## amorphous Sc2O3 network, one H2 molecule, at one cell's bottleneck, in a ring of 3 Sc and 3 O atoms, centred 1.8 Å from the nearest atom of the undisturbed glass, closest contact H to Sc 1.94 Å
rev-vdW-DF2 on r²SCAN+rVV10 geometries results
remark: not checked against measurements; a learned potential made the glass; for the intact gas, which may also react with the glass
gas permeation barrier, taken as the maximum insertion energy along the easiest path through the glass with respect to the free gas: 1.95 eV
activation energy for diffusion, from the most stable site to the top of the easiest path through the glass: 1.78 eV

## amorphous InGaZnO4 network, one Ne atom, at one cell's bottleneck, in a ring of 1 Ga, 1 In, 2 Zn and 4 O atoms, centred 1.48 Å from the nearest atom of the undisturbed glass, closest contact Ne to O 2.21 Å
r²SCAN on r²SCAN+rVV10 geometries results
remark: not checked against measurements; a learned potential made the glass; bonds of the glass change
gas permeation barrier, taken as the maximum insertion energy along the easiest path through the glass with respect to the free gas: 2.54 eV
activation energy for diffusion, from the most stable site to the top of the easiest path through the glass: 2.38 eV